{"compound": "(0001) surface of β-Si₃N₄ with 6.0 NH₂ nm⁻² and 6.0 NH nm⁻²", "system": "etch step (*N)2(*NH)Si(NH2) + HF(g) + HF(g) → (*N)2(*NH)SiF + HF(g) + NH3(g) (HF replacing NH2, with a second HF as the proton's relay), lateral cell area of 1.50 nm²", "method": "r²SCAN+rVV10", "remark": "the saddle covers only a later part of the step", "zero-point correction to the activation barrier (from the adsorbed state) [eV]": 0.03}
{"compound": "restructured α-cristobalite-phase SiO₂(101) with NH₂ present, after adsorbing 0.6 HCl per square nanometre", "system": "lateral cell area of 1.63 nm²", "method": "RPBE//r²SCAN+rVV10", "remark": "the surface is metastable, as it has a lower form", "shift of the vacuum level from the unmodified surface (against the potential deep in the slab) [eV]": 1.00}
{"compound": "Ru(0001) with no preadsorbed species", "system": "gain peak (mostly the C-O stretch of CO bonded to W; the higher in wavenumber of 2 such) in the infrared difference spectrum (after less before, reacting groups only, field normal to the surface, 20 cm-1 line width) of the step W(CO)5* → W(CO)4* + CO* (earlier: W(CO)6 dissociates at its bond to CO), lateral cell size 1.0 nm²", "method": "r²SCAN+rVV10", "remark": "such values missed their lab check in r2SCAN+rVV10; the product may have lower forms", "harmonic wavenumber [cm-1]": 2094}
{"compound": "oxidation of the Ge-Ge bond in the GeH(OH)₂-GeH₃ cluster (a model for germanium) by H₂O₂ in the presence of HF in aqueous medium", "system": "3 extra explicit H2O, preassociated etchant at 1 mol/L, multistep oxidation", "method": "ωB97M-V/SMD//B3LYP-D4", "remark": "this method missed its lab check", "electronic energy of the product complex relative to the separated reactants [kJ/mol]": -423.1}